DFT results

Compound	Symmetry	Case	Theory	Result
W3S2Se2Te2	P3m1	P3m1 ordering, 8% unlike pairs	rev-vdW-DF2	energy measured from that of the P3m1 ordering with an unlike-pair fraction of 0% -10.24 meV/atom
LaPb2TaO6	I4/m	-	DFT (r2SCAN)	min. optical phonon freq. at Γ (imag. as negative) -135.9 cm^-1
CaPdO3	P63mc	-	hybrid DFT (HSE06)	computed E_gap 3.4 eV
RuNiCu	Imm2	external pressure of 10 GPa	DFT (PBEsol)	atomic volume 11 Å3/atom
RbKC2O2	Cmcm	-	mBJ	computed direct band gap 4.609 eV
Eu4GeSTe4	I4mm	-	DFT (PBEsol)	magnetic moment per atom 2.8 μB per atom
Be2Cd3SSe4	I-4m2	+3% biaxial strain in the (001) plane	GW (G0W0 from PBEsol)	computed E_gap 1.9 eV
LaIrGe2	Cmcm	-	DFT (r2SCAN)	E_form -0.9 eV per atom
Nb3B2	P4/mbm	-	DFT (r2SCAN)	E_form -0.7 eV per atom
Cu3Au-type Ni3Sn	-	-	optB88-vdW	⟨vF⟩ 1.401 10⁵ m/s
Ni3CuAl4	Pmmm	with the lattice vectors of Pt3CuAl4	AM05	average DOS within approximately ±0.2 eV of the Fermi level 0.382 states/eV per atom
Ge2S2SeTe	Pm	+1.5% (100) biaxial strain	r2SCAN+D3(BJ)	longest center-to-vertex distance in the Ge coordination polyhedron 2.893 angstrom; ε⊥ (normal to the (100) plane) -1.016 %